First-principles data

β-Ga2O3:Ta (C2/m) with [Ta] = 1.6×10²¹ cm⁻³ (4.17% of the Ga sites), ordered array of neutral impurities, 6 nearest-neighbor O, pure host's r2SCAN lattice, spin-orbit coupling neglected | HSE06 on r2SCAN geometries (remark: this method missed its lab check) | Burstein–Moss shift ΔEBM (undoped host, rigid bands, same electron concentration): 1.395 eV | optical effective mass of the undoped host in the rigid-band approximation at the same electron concentration: 0.466 m0 | unscreened plasma energy of the undoped host in the rigid-band approximation at the same electron concentration: 2.17 eV
Nb-doped SnO2 (P42/mnm, 6.25% of Sn sites substituted, 1.7×10²¹ cm⁻³), periodically repeated neutral dopants, lattice constants fixed at the undoped r2SCAN values, no SOC | TASK on r2SCAN geometries (remark: the same calculation in HSE06 missed its lab check; dopant states pin the Fermi level, so the carrier count is an estimate) | Burstein–Moss shift ΔEBM (undoped host, rigid bands, same electron concentration): 0.340 eV | optical effective mass of the undoped host in the rigid-band approximation at the same electron concentration: 0.290 m0 | unscreened plasma energy of the undoped host in the rigid-band approximation at the same electron concentration: 0.701 eV
Ge (Fd-3m) with Bi on 0.781% of the Ge sites (3.4×10²⁰ cm⁻³), periodic array of neutral dopants, at the undoped r2SCAN lattice, no spin-orbit coupling, conduction band edge taken at L | TASK on r2SCAN geometries (remark: the same calculation in HSE06 missed its lab check) | Burstein–Moss shift ΔEBM (undoped host, rigid bands, same electron concentration): 0.375 eV | optical effective mass of the undoped host in the rigid-band approximation at the same electron concentration: 0.150 m0 | unscreened plasma energy of the undoped host in the rigid-band approximation at the same electron concentration: 1.77 eV
rhombohedral InGaZnO4 (R3m) with H substituting for 6.25% of the O (3.1×10²¹ dopants per cm³), crystal with Ga and Zn in separate layers, periodic array of neutral dopants, site beside 1 Ga and 3 Zn, at the undoped r2SCAN lattice, no spin-orbit coupling | DFT (r2SCAN) (remark: the same calculation in HSE06 missed its lab check) | Burstein–Moss shift ΔEBM (undoped host, rigid bands, same electron concentration): 1.984 eV | optical effective mass of the undoped host in the rigid-band approximation at the same electron concentration: 0.659 m0 | unscreened plasma energy of the undoped host in the rigid-band approximation at the same electron concentration: 2.53 eV
F-43m InAs with [Se_As] = 1.1×10²¹ cm⁻³ (6.25% of As sites), ordered neutral dopants, r2SCAN+rVV10 lattice parameters of the pristine host, spin-orbit coupling neglected | HSE06 on r2SCAN geometries (remark: this method missed its lab check; the sampled k-points may miss some valleys) | blue shift of the absorption edge of the undoped host at the same electron concentration in jellium: 1.578 eV | optical mass m_opt with the donors replaced by host atoms and jellium at the same free-electron count: 0.248 m0 | unscreened ωp of the jellium-compensated pristine host at equal electron concentration: 2.49 eV
InGaZnO4 (R3m) doped with silicon to 7.7×10²⁰ atoms/cm³ (6.25% of the zinc sites), crystalline, Ga and Zn in distinct layers, ordered neutral dopants, lattice constants fixed at pristine r2SCAN values, dopant site symmetry m, SOC neglected | TASK on r2SCAN geometries (remark: the same calculation in HSE06 missed its lab check) | Burstein–Moss shift ΔEBM (undoped host, rigid bands, same electron concentration): 1.362 eV | optical effective mass of the undoped host in the rigid-band approximation at the same electron concentration: 0.507 m0 | unscreened plasma energy of the undoped host in the rigid-band approximation at the same electron concentration: 2.04 eV
GaAs:Se (F-43m, N_Se = 6.9×10²⁰ cm⁻³, 3.12% of As sites), periodically repeated neutral dopants, lattice constants fixed at the undoped r2SCAN values, no SOC | HSE06 on r2SCAN geometries (remark: this method missed its lab check) | Burstein–Moss shift ΔEBM (undoped host, rigid bands, same electron concentration): 0.795 eV | optical effective mass of the undoped host in the rigid-band approximation at the same electron concentration: 0.196 m0 | unscreened plasma energy of the undoped host in the rigid-band approximation at the same electron concentration: 2.20 eV
F-43m GaAs with [Te_As] = 1.4×10²¹ cm⁻³ (6.25% of As sites), periodically repeated neutral dopants, lattice constants fixed at the undoped r2SCAN values, no SOC | HSE06 on r2SCAN geometries (remark: this method missed its lab check) | Burstein–Moss shift ΔEBM (undoped host, rigid bands, same electron concentration): 0.907 eV | optical effective mass of the undoped host in the rigid-band approximation at the same electron concentration: 0.235 m0 | unscreened plasma energy of the undoped host in the rigid-band approximation at the same electron concentration: 2.84 eV
GaAs:Zn (F-43m, N_Zn = 3.4×10²⁰ cm⁻³, 1.56% of Ga sites), periodically repeated neutral dopants, lattice constants fixed at the undoped r2SCAN values, no SOC | LAK on r2SCAN geometries (remark: the same calculation in HSE06 missed its lab check) | energy upshift ΔE of the fundamental absorption edge: 0.253 eV | optical effective mass of the valence-band holes: 0.419 m0 | plasma energy Ep without background dielectric screening: 1.06 eV
InGaZnO4 (R3m) with Zr on 11.1% of the Ga sites (1.4×10²¹ cm⁻³), crystal with Ga and Zn in separate layers, periodic array of neutral dopants, at the undoped r2SCAN lattice, no spin-orbit coupling | HSE06 on r2SCAN geometries (remark: this method missed its lab check) | Burstein–Moss shift ΔEBM (undoped host, rigid bands, same electron concentration): 1.341 eV | optical effective mass of the undoped host in the rigid-band approximation at the same electron concentration: 0.455 m0 | unscreened plasma energy of the undoped host in the rigid-band approximation at the same electron concentration: 2.03 eV
GaN (hexagonal, P63mc) with 2.78% Zn occupancy on the Ga site (1.2×10²¹ cm⁻³), periodically repeated neutral dopants, lattice constants fixed at the undoped r2SCAN values, no SOC | DFT (r2SCAN) (remark: the same calculation in HSE06 missed its lab check) | energy upshift ΔE of the fundamental absorption edge: 0.162 eV
In2O3 (Ia-3) at a substitutional Zr doping level of 1.9×10²¹/cm³ (6.25% of In positions), r2SCAN cell dimensions of the dopant-free crystal, periodic neutral dopants on 6-coordinate sites with O ligands, local point group 2, spin-orbit effects excluded | TASK on r2SCAN geometries (remark: the same calculation in HSE06 missed its lab check; another form is close in energy, and other methods may prefer it) | Burstein–Moss shift ΔEBM (undoped host, rigid bands, same electron concentration): 1.623 eV | optical effective mass of the undoped host in the rigid-band approximation at the same electron concentration: 0.461 m0 | unscreened plasma energy of the undoped host in the rigid-band approximation at the same electron concentration: 2.39 eV
InP (F-43m) with Cd on 3.7% of the In sites (7.3×10²⁰ cm⁻³), periodic array of neutral dopants, at the undoped r2SCAN+rVV10 lattice, no spin-orbit coupling | DFT (r2SCAN) (remark: the same calculation in HSE06 missed its lab check) | energy upshift ΔE of the fundamental absorption edge: 0.320 eV | optical effective mass of the valence-band holes: 0.527 m0 | plasma energy Ep without background dielectric screening: 1.38 eV
heavily doped Ge (Fd-3m) with Bi substituting for 1.56% of the host atoms (6.8×10²⁰ cm⁻³), periodically doped with neutral impurities, r2SCAN cell parameters from before doping, excluding SOC, CB edge read at the L point | HSE06 on r2SCAN geometries (remark: this method missed its lab check) | Burstein–Moss shift ΔEBM (undoped host, rigid bands, same electron concentration): 0.461 eV | optical effective mass of the undoped host in the rigid-band approximation at the same electron concentration: 0.167 m0 | unscreened plasma energy of the undoped host in the rigid-band approximation at the same electron concentration: 2.37 eV
GaAs:Se (F-43m, N_Se = 3.4×10²⁰ cm⁻³, 1.56% of As sites), periodically repeated neutral dopants, lattice constants fixed at the undoped r2SCAN values, no SOC | LAK on r2SCAN geometries (remark: the same calculation in HSE06 missed its lab check; the sampled k-points may miss some valleys) | blue shift of the absorption edge of the undoped host at the same electron concentration in jellium: 0.520 eV | optical mass m_opt with the donors replaced by host atoms and jellium at the same free-electron count: 0.190 m0 | unscreened ωp of the jellium-compensated pristine host at equal electron concentration: 1.58 eV
GaN (hexagonal, P63mc) with 2.78% Se occupancy on the N site (1.2×10²¹ cm⁻³), periodically repeated neutral dopants, lattice constants fixed at the undoped r2SCAN values, no SOC | HSE06 on r2SCAN geometries (remark: this method missed its lab check) | Burstein–Moss shift ΔEBM (undoped host, rigid bands, same electron concentration): 1.528 eV | optical effective mass of the undoped host in the rigid-band approximation at the same electron concentration: 0.446 m0 | unscreened plasma energy of the undoped host in the rigid-band approximation at the same electron concentration: 1.94 eV
InAs:C (F-43m, N_C = 2.8×10²⁰ cm⁻³, 1.56% of As sites), ordered neutral dopants, r2SCAN+rVV10 lattice parameters of the pristine host, spin-orbit coupling neglected | LAK on r2SCAN geometries (remark: the same calculation in HSE06 missed its lab check) | absorption-edge blueshift of the pristine host in the rigid-band approximation (RBA) at equivalent hole doping: 0.239 eV | m_opt (pristine host, rigid-band model, equal hole density): 0.482 m0 | unscreened intraband plasma energy ħω_p of the dopant-free host with the Fermi level rigidly shifted to the same hole density: 0.891 eV
β-Ga2O3 (C2/m) with Sn on 4.17% of the Ga sites (1.6×10²¹ cm⁻³), periodic array of neutral dopants, site beside 6 O, at the undoped r2SCAN lattice, site symmetry m, no spin-orbit coupling | DFT (r2SCAN) (remark: the same calculation in HSE06 missed its lab check) | Burstein–Moss shift ΔEBM (undoped host, rigid bands, same electron concentration): 1.370 eV | optical effective mass of the undoped host in the rigid-band approximation at the same electron concentration: 0.485 m0 | unscreened plasma energy of the undoped host in the rigid-band approximation at the same electron concentration: 2.12 eV
InAs:Se (F-43m, N_Se = 5.6×10²⁰ cm⁻³, 3.12% of As sites), ordered neutral dopants, r2SCAN+rVV10 lattice parameters of the pristine host, spin-orbit coupling neglected | LAK on r2SCAN geometries (remark: the same calculation in HSE06 missed its lab check) | Burstein–Moss shift ΔEBM (undoped host, rigid bands, same electron concentration): 1.291 eV | optical effective mass of the undoped host in the rigid-band approximation at the same electron concentration: 0.251 m0 | unscreened plasma energy of the undoped host in the rigid-band approximation at the same electron concentration: 1.75 eV
In2O3:H (Ia-3, [H] = 9.5×10²⁰ cm⁻³, 2.08% of O sites), periodically repeated neutral dopants, lattice constants fixed at the undoped r2SCAN values, no SOC | TASK on r2SCAN geometries (remark: the same calculation in HSE06 missed its lab check) | Burstein–Moss shift ΔEBM (undoped host, rigid bands, same electron concentration): 1.128 eV | optical effective mass of the undoped host in the rigid-band approximation at the same electron concentration: 0.397 m0 | unscreened plasma energy of the undoped host in the rigid-band approximation at the same electron concentration: 1.82 eV
InAs:Mg (F-43m, N_Mg = 6.6×10²⁰ cm⁻³, 3.7% of In sites), ordered neutral dopants, r2SCAN+rVV10 lattice parameters of the pristine host, spin-orbit coupling neglected | LAK on r2SCAN geometries (remark: the same calculation in HSE06 missed its lab check) | energy upshift ΔE of the fundamental absorption edge: 0.436 eV | optical effective mass of the valence-band holes: 0.513 m0 | plasma energy Ep without background dielectric screening: 1.33 eV
InP (F-43m) with S on 6.25% of the P sites (1.2×10²¹ cm⁻³), periodic array of neutral dopants, at the undoped r2SCAN+rVV10 lattice, no spin-orbit coupling | LAK on r2SCAN geometries (remark: the same calculation in HSE06 missed its lab check; the sampled k-points may miss some valleys) | blue shift of the absorption edge of the undoped host at the same electron concentration in jellium: 0.997 eV | optical mass m_opt with the donors replaced by host atoms and jellium at the same free-electron count: 0.326 m0 | unscreened ωp of the jellium-compensated pristine host at equal electron concentration: 2.28 eV
InAs (F-43m) with Cd on 3.12% of the In sites (5.6×10²⁰ cm⁻³), periodic array of neutral dopants, at the undoped r2SCAN+rVV10 lattice, no spin-orbit coupling | DFT (r2SCAN) (remark: the same calculation in HSE06 missed its lab check) | absorption-edge blueshift of the pristine host in the rigid-band approximation (RBA) at equivalent hole doping: 0.396 eV | m_opt (pristine host, rigid-band model, equal hole density): 0.473 m0 | unscreened intraband plasma energy ħω_p of the dopant-free host with the Fermi level rigidly shifted to the same hole density: 1.27 eV
rhombohedral InGaZnO4 (R3m) with Sn substituting for 11.1% of the Ga (1.4×10²¹ dopants per cm³), ordered uncharged dopants in a crystal with separate gallium and zinc layers, r2SCAN-optimized lattice of the undoped material, spin-orbit effects ignored | DFT (r2SCAN) (remark: the same calculation in HSE06 missed its lab check) | Burstein–Moss shift ΔEBM (undoped host, rigid bands, same electron concentration): 1.350 eV | optical effective mass of the undoped host in the rigid-band approximation at the same electron concentration: 0.467 m0 | unscreened plasma energy of the undoped host in the rigid-band approximation at the same electron concentration: 2.01 eV
hexagonal ZnO (P63mc) in which Al substitutes for 2.08% of the Zn (dopant concentration 8.8×10²⁰ cm⁻³), periodically repeated neutral dopants, lattice constants fixed at the undoped r2SCAN values, no SOC | HSE06 on r2SCAN geometries (remark: this method missed its lab check) | Burstein–Moss shift ΔEBM (undoped host, rigid bands, same electron concentration): 1.134 eV | optical effective mass of the undoped host in the rigid-band approximation at the same electron concentration: 0.419 m0 | unscreened plasma energy of the undoped host in the rigid-band approximation at the same electron concentration: 1.70 eV
ZnO (hexagonal, P63mc) with 6.25% Sc occupancy on the Zn site (2.6×10²¹ cm⁻³), periodically repeated neutral dopants, lattice constants fixed at the undoped r2SCAN values, no SOC | LAK on r2SCAN geometries (remark: the same calculation in HSE06 missed its lab check) | Burstein–Moss shift ΔEBM (undoped host, rigid bands, same electron concentration): 1.965 eV | optical effective mass of the undoped host in the rigid-band approximation at the same electron concentration: 0.579 m0 | unscreened plasma energy of the undoped host in the rigid-band approximation at the same electron concentration: 2.51 eV
InP:C (F-43m, N_C = 7.3×10²⁰ cm⁻³, 3.7% of P sites), ordered neutral dopants, r2SCAN+rVV10 lattice parameters of the pristine host, spin-orbit coupling neglected | DFT (r2SCAN) (remark: the same calculation in HSE06 missed its lab check) | energy upshift ΔE of the fundamental absorption edge: 0.204 eV | optical effective mass of the valence-band holes: 0.531 m0 | plasma energy Ep without background dielectric screening: 1.37 eV
SnO2 (P42/mnm) doped on the Sn site at an atomic ratio Ta/(Ta + Sn) = 3.12% (8.6×10²⁰ cm⁻³), periodically repeated neutral dopants, lattice constants fixed at the undoped r2SCAN values, no SOC | HSE06 on r2SCAN geometries (remark: this method missed its lab check) | Burstein–Moss shift ΔEBM (undoped host, rigid bands, same electron concentration): 1.295 eV | optical effective mass of the undoped host in the rigid-band approximation at the same electron concentration: 0.361 m0 | unscreened plasma energy of the undoped host in the rigid-band approximation at the same electron concentration: 1.81 eV
β-Ga2O3 (C2/m) with Ce on 8.33% of the Ga sites (3.2×10²¹ cm⁻³), periodic array of neutral dopants, site beside 6 O, at the undoped r2SCAN lattice, no spin-orbit coupling | LAK on r2SCAN geometries (remark: the same calculation in HSE06 missed its lab check; dopant states pin the Fermi level, so the carrier count is an estimate) | Burstein–Moss shift ΔEBM (undoped host, rigid bands, same electron concentration): 0.486 eV | optical effective mass of the undoped host in the rigid-band approximation at the same electron concentration: 0.340 m0 | unscreened plasma energy of the undoped host in the rigid-band approximation at the same electron concentration: 1.01 eV
heavily doped Ge (Fd-3m) with As substituting for 0.463% of the host atoms (2.0×10²⁰ cm⁻³), periodically doped with neutral impurities, r2SCAN cell parameters from before doping, excluding SOC, CB edge read at the L point | TASK on r2SCAN geometries (remark: the same calculation in HSE06 missed its lab check) | Burstein–Moss shift ΔEBM (undoped host, rigid bands, same electron concentration): 0.299 eV | optical effective mass of the undoped host in the rigid-band approximation at the same electron concentration: 0.140 m0 | unscreened plasma energy of the undoped host in the rigid-band approximation at the same electron concentration: 1.41 eV
GaN (P63mc) with Si on 2.08% of the Ga sites (9.2×10²⁰ cm⁻³), periodic array of neutral dopants, at the undoped r2SCAN lattice, no spin-orbit coupling | HSE06 on r2SCAN geometries (remark: this method missed its lab check) | Burstein–Moss shift ΔEBM (undoped host, rigid bands, same electron concentration): 1.324 eV | optical effective mass of the undoped host in the rigid-band approximation at the same electron concentration: 0.406 m0 | unscreened plasma energy of the undoped host in the rigid-band approximation at the same electron concentration: 1.76 eV
InAs (F-43m) with Be on 3.7% of the In sites (6.6×10²⁰ cm⁻³), periodic array of neutral dopants, at the undoped r2SCAN+rVV10 lattice, no spin-orbit coupling | DFT (r2SCAN) (remark: the same calculation in HSE06 missed its lab check) | energy upshift ΔE of the fundamental absorption edge: 0.467 eV | optical effective mass of the valence-band holes: 0.492 m0 | plasma energy Ep without background dielectric screening: 1.36 eV